With DFT-r2SCAN, we obtain for BaNd2CuO5 in P4/mbm (remark: 4f moments left out; the magnetic order is undecided) a maximum on-site magnetic moment of 0.61 Bohr magnetons, a saturation magnetisation μ_0M_s of 0.09 T and a FM stabilisation energy against the most favourable competing order of 0.0 meV per magnetic atom. Calculations on Ni5SbSe2 (0 0 1) in I4/mmm (treated as non-magnetic) with r2SCAN+rVV10 yield an electron work function of 4.85 eV. Calculations on Re2B3 (10-10) in P6_3/mmc with DFT-r2SCAN yield an electron work function of 5.03 eV. With RPBE, we obtain for YZn5 in P6/mmm (remark: −0.62 eV and −0.37 eV on other faces) a relative adsorption energy Ead(Cl) − Ead(OH) at the RPBE level of -0.589 eV. With DFT-r2SCAN, we obtain for ZrAgZn in P63/mmc a ΔHf of -0.19 eV atom⁻¹. Calculations on Li3AgZn in R3m with DFT-r2SCAN yield a theoretical density of 4.11 g cm⁻³, an energy relative to competing phases of 14 meV per atom, an energy of cohesion of 1.97 eV atom⁻¹ and a DOS at the Fermi level of 0.35 per eV per atom. With the study of a defect in HSE06 (with r2SCAN's lattice and size correction), we obtain for O on Si's site in 4H-SiC in P63mc an EC − ED (HSE06) of 1.75 eV, a defect acceptor charge transition level (CTL) relative to EV from the HSE06 hybrid functional of 1.44 eV and a depth of the deepest CTL from the closest band edge (HSE06 hybrid functional) of 1.44 eV. Calculations on HfSnO3 in Pbam with DFT-HSE06 yield a calculated lowest direct bandgap of 3.34 eV, a theoretical density of 8.12 g cm⁻³ and an energy relative to competing phases of 170 meV per atom. Calculations on beta-dirubidium carbonate with DFT-HSE06 yield a calculated VBM–CBM gap of 5.03 eV. With DFT-HSE06, we obtain for BaYCuSe3 in Cmcm a calculated VBM–CBM gap of 1.78 eV. Calculations on the (102) surface of Cu3AsSe4 in I-42m with RPBE yield a RPBE Ead(OH) of 0.65 eV, a RPBE Ead(OOH) of 4.09 eV and a ΔE_OH* − ΔE_OOH* calculated with RPBE of -3.444 eV. With DFT-r2SCAN, we obtain for Zr2Ti3Ge4 (1 0 0) in Pnma a surface formation energy of 1.99 J m⁻².